Crystal  Case  Theory  Remark  Vacuum work function [eV]
C  sheet, +3% biaxial strain in its plane  rSCAN  doubtful  4.59
Zr2VWSe8  free-standing 2D crystal  LDA  not the ground state  5.29
MoReSe4  free-standing 2D crystal, ε_biax = +0.75% in plane  PW91  -  4.35
CrTaS4  free-standing 2D crystal  RPBE  not the ground state  5.48
NbSnS2Se2  sheet, on the lattice of VSnS2Se2  LDA  doubtful  5.42
WSn3S7Se  free-standing 2D crystal  HSE03  doubtful: this k-mesh is coarse for a metal  5.73
Ge2PbC3  free-standing 2D crystal, ε_biax = +2.4% in plane  RPBE  doubtful  4.05
ordered Hf0.5Ti0.5Se3  free-standing 2D crystal, with the lattice vectors of HfTiS6  PBE  doubtful  5.06
HfZrSn2Se8  free-standing 2D crystal, uniaxial ΔL/L0 = -1.2% along the in-plane direction orthogonal to a shortest lattice vector  PBE  -  5.75
ordered ZrS0.5Se1.5  free-standing 2D crystal, with the lattice vectors of Mo2SSe3  PBEsol  -  5.25
WMo3S12  sheet  HSE06  doubtful: this k-mesh is coarse for a metal  5.52
TiSeTe  free-standing 2D crystal  revPBE  doubtful  4.61
SnSeTe  free-standing 2D crystal  PBEsol  doubtful  5.30
NiBiSbTe4  sheet  PBE  -  4.35
AuC12  sheet  rev-vdW-DF2  doubtful  4.77
TiTe2  free-standing 2D crystal  r²SCAN  doubtful  4.96
HfSe2  free-standing 2D crystal, with the lattice vectors of NbSe2  WC  -  5.15
HfSnTe2Se2  sheet  PBE  doubtful  5.43
YCI  free-standing 2D crystal, ε_biax = -1.2% in plane  PBE  -  4.38
MoZrS4  sheet  LDA  -  6.12
Hf3SnSe2S6  free-standing 2D crystal, ε_biax = +0.75% in plane  PBEsol  -  6.24
WReS3Se  free-standing 2D crystal, uniaxial ΔL/L0 = +3% along the in-plane direction orthogonal to a shortest lattice vector  PBE  doubtful  4.56
HfVSe4  free-standing 2D crystal, uniaxial Δa/a0 = -0.5%, with a the shortest lattice vector  PBEsol  -  5.33
Ti2ZrSe6  free-standing 2D crystal  PBE  -  5.31